compound  space group  case  lab value  functional  remark  result
delta-WN  P-6m2, No. 187  -  WN (phase not stated): Young's modulus 390 GPa (single crystal)  DFT-r2SCAN  -  modulus of rigidity 177 GPa; modulus of elasticity 463 GPa
Li3Sc5S8  R-3m, No. 166  -  -  r2SCAN+rVV10  -  cell volume per atom 17.4 Å³/atom
melilite-type Ho2Be2SiO7  -  -  -  DFT-r2SCAN  4f moments left out  total magnetic moment per atom 0.00 μ_B/atom
MnNi7  Fm-3m, No. 225  interstitial Zn atom (Zn(i))  -  DFT-r2SCAN  with one Ni atom pushed out of its site, with the framework broken  E_b of one added Zn atom -3.89 eV